Calculated properties

| Crystal | System | Theory | Remark | Result |
|---|---|---|---|---|
| m-HfO2 (001) slab in vacuum (P21/c, 6 cation layers) | 1 H2O(ads) per side per cell, cell area 26 Å² | PBEsol on r²SCAN+rVV10 geometries | not checked against measurements | energy relative to the bulk monoclinic (P21/c) phase and free H2O at 0 K 116.6 meV per cation |
| a free-standing (001) film of 6 cation layers cut from non-polar orthorhombic (Pbcn) ZrO2 | indexed on a 5.0 × 5.6 × 5.2 Å cell, with 2 H2O taken up on each face per 28 Å² cell | HSE06 on r²SCAN+rVV10 geometries | not checked against measurements; the Pbcn crystal isn't quite a minimum; it may have no barrier to the lower form; only metastable | energy relative to the bulk monoclinic (P21/c) phase and free H2O at 0 K 72.1 meV per cation |
| m-Hf0.5Zr0.5O2 (110) slab in vacuum (P21/c, 8 cation layers) | Hf planes alternating with Zr planes, H2O coverage: 3 per 38 Å² cell on each face | PBEsol on r²SCAN+rVV10 geometries | not checked against measurements | energy relative to the bulk monoclinic (P21/c) phase and free H2O at 0 K -107.5 meV per cation; energy of the crystal that it was cut from relative to the bulk monoclinic (P21/c) phase 0.1 meV per cation |